* hcp-Ru STGB (112̄2)[11̄00] with W solute, on the Ru site under the strongest compression, 1 solute/0.95 nm²: r2SCAN (remark: this method missed its lab check) segregation energy from a substitutional site in bulk Ru (negative if bound) -0.02 eV